First-principles data

According to HSE06, V_Si near the interface of HfO2/SiO2 on Si(110) (0.6 Å into the Si from interface 4, the lower (110) face of Si against SiO2, at a site bonded to 1 O + 3 Si) (remark: one site in one model; one charge is only metastable; the defect moves or rebonds away from this site; includes a wider rearrangement of the stack; not converged with the cell's size; this method missed its lab check) has an E(+1/0) − E_V, with E_V of Si of -0.38 eV, an E_C − E_t (+1/0, Si) of 1.51 eV, a Fermi level above the amorphous HfO2 VBM at which charge states +1 and 0 have equal formation energy of 2.20 eV, an E_CBM(a-HfO2) − ε(+1/0) of 3.35 eV, a Fermi level above the amorphous SiO2 VBM at which charge states +1 and 0 have equal formation energy of 3.21 eV and an E_CBM(a-SiO2) − ε(+1/0) of 4.27 eV.
At the HSE06 level, a regular Si-Si bond with added H and F near the interface of Si4O5N2 on Si(001) (d_int = 1.0 Å (in Si, from interface #1)) (remark: one site in one model; this method missed its lab check) shows an E(+2/0) − E_V, with E_V of Si of 0.05 eV.
According to HISS, interstitial O near the interface of SiO2 on Si(001) (model 3) (2.4 Å into the amorphous SiO2 from interface 1, bonded to 2 Si at charge 0, bonded to 2 Si at charge -2) (remark: one site in one model; the defect moves or rebonds away from this site; its depth differs with its charge; the same calculation in HSE06 missed its lab check) has an E(0/-1) − E_V, with E_V of Si of 0.59 eV.